FeRh2S4 [P-1] (using the FeRh2Se4 cell parameters) was studied in HSE06 hybrid DFT, where its net magnetic moment equals 0.00 μB/atom.
Fe10Ga5Sn [Immm] was studied in WC, where its net magnetic moment equals 1.22 μB/atom.
Within HSE06 hybrid DFT, Na2BaIrO4 [I-4m2] is found to have a net magnetic moment of 0.00 μB/atom.
Within DFT-LDA, Ir2Co [C2/m] is found to have a net magnetic moment of 0.53 μB/atom.
Fe2C [I4/mcm] (P = 8 GPa) was studied in BLYP, where its net magnetic moment equals 1.11 μB/atom. As measured, Fe2C (ε) at ambient pressure has a saturation moment per atom of 1.15 μB.
Mo4Rh8Co3Ru [Cm] was studied in HSE06 hybrid DFT, where its net magnetic moment equals 0.33 μB/atom.
KRhF6 [R-3] (biaxial ε∥ = +2%, (10-10) plane) was studied in HSE06 hybrid DFT, where its net magnetic moment equals 0.25 μB/atom.
Within r2SCAN-L, Ni2Cu [Immm] is found to have a net magnetic moment of 0.34 μB/atom.
Mn3Sn [Fm-3m] was studied in BEEF-vdW (remark: not the ground state), where its net magnetic moment equals 1.81 μB/atom.
Within HSE06 hybrid DFT, CrBrI2 [Amm2] (remark: not the ground state) is found to have a net magnetic moment of 0.75 μB/atom.
Within r2SCAN meta-GGA, MoCoFe2 [P4/mmm] (remark: doubtful) is found to have a net magnetic moment of 0.66 μB/atom.
Within mTASK, SrFe2O6 [P-31m] (remark: not the ground state) is found to have a net magnetic moment of 0.67 μB/atom.
Within rMS-RPBEl, HfPdFeGa [F-43m] (remark: not the ground state) is found to have a net magnetic moment of 0.26 μB/atom.
CrGaB2O6 [R-3] was studied in AK13, where its net magnetic moment equals 0.30 μB/atom.
UO2Br [Cmcm] (+2.4% uniaxial strain along [100], other dimensions held) was studied in B3PW91, where its net magnetic moment equals 0.25 μB/atom.
Within vdW-DF-C09, W5Mn3 [P4/mmm] is found to have a net magnetic moment of 0.35 μB/atom.
Within r2SCAN meta-GGA, Ba3NiO4 [R-3c] (uniaxial strain ε = +1% along [0001]) is found to have a net magnetic moment of 0.25 μB/atom.
Zr2WCo3AlGe2 [Pm] was studied in HSE06 hybrid DFT, where its net magnetic moment equals 0.43 μB/atom.
ErSb2O4Cl [P4/mmm] was studied in r2SCAN+SOC, where its net magnetic moment equals 0.37 μB/atom.
Cr4Mg2CAs [P-3m1] was studied in AM05, where its net magnetic moment equals 0.00 μB/atom.
Within DFT-LDA, MgFePd6 [P4/mmm] (biaxial ε∥ = +2%, (001) plane) is found to have a net magnetic moment of 0.49 μB/atom.
EuHCl [P4/nmm] (uniaxial strain ε = -0.5% along [110]) was studied in DFT (PBEsol), where its net magnetic moment equals 2.33 μB/atom.
Within TPSS, Y2Ir2Co [Immm] (P = 15 GPa) is found to have a net magnetic moment of 0.23 μB/atom.
HfTaV2O6 [R3] was studied in BEEF-vdW (remark: not the ground state), where its net magnetic moment equals 0.50 μB/atom.
Within DFT (PBEsol), FeIr2 [P21/m] is found to have a net magnetic moment of 0.00 μB/atom.
MnNi5Al4 [P4/mmm] was studied in DFT (PBEsol), where its net magnetic moment equals 0.42 μB/atom.
ordered Hf0.5Zr0.5CoCuZn [P-4m2] was studied in TM, where its net magnetic moment equals 0.30 μB/atom.
Within DFT (PBEsol), Ti2Si2O7 [C2/m] (+2.25% uniaxial strain along [010], other dimensions held) is found to have a net magnetic moment of 0.18 μB/atom.
MnPd11 [Immm] (AFM, alternating (110) planes) was studied in DFT (PBEsol), where its net magnetic moment equals 0.00 μB/atom.
Within HSE06 hybrid DFT, Sr2MnBr6 [R-3] is found to have a net magnetic moment of 0.56 μB/atom.
Within vdW-DF, BaReF6 [R-3] is found to have a net magnetic moment of 0.38 μB/atom.
Within MGGAC, HfVSe2Te2 [P3m1] is found to have a net magnetic moment of 0.20 μB/atom.